{"compound": "CaSr3O4", "space_group": "Pm-3m", "method": "DFT-r2SCAN", "ΔEf [eV atom⁻¹]": -3.00}
{"compound": "NdZnSbO", "space_group": "P4/nmm", "method": "HSEsol", "ΔEf [eV atom⁻¹]": -1.82}
{"compound": "TaHfC2", "space_group": "R-3m", "method": "DFT-r2SCAN", "ΔEf [eV atom⁻¹]": -0.93}
{"compound": "orthorhombic calcium metaplumbate", "method": "DFT-r2SCAN", "ΔEf [eV atom⁻¹]": -1.95}
{"compound": "Pd2Rh3", "space_group": "R-3m", "method": "r2SCAN+rVV10", "ΔEf [eV atom⁻¹]": 0.03}
{"compound": "Sc6C2O3", "space_group": "C2/m", "method": "DFT-r2SCAN", "ΔEf [eV atom⁻¹]": -2.17}
{"compound": "TiTa3C4", "space_group": "I4/mmm", "method": "DFT-r2SCAN", "ΔEf [eV atom⁻¹]": -0.81}
{"compound": "Be2Pd", "space_group": "Fddd", "method": "DFT-r2SCAN", "ΔEf [eV atom⁻¹]": -0.41}
{"compound": "Hf5Rb4O12", "space_group": "P-3m1", "method": "DFT-r2SCAN", "ΔEf [eV atom⁻¹]": -3.19}
{"compound": "NaSbTe2", "space_group": "R-3m", "method": "DFT-r2SCAN", "ΔEf [eV atom⁻¹]": -0.54}
{"compound": "Cs2GeSe3", "space_group": "C2/m", "method": "r2SCAN+rVV10", "ΔEf [eV atom⁻¹]": -1.07}
{"compound": "Ba3Si2As4", "space_group": "C2/c", "method": "r2SCAN+rVV10", "ΔEf [eV atom⁻¹]": -1.00}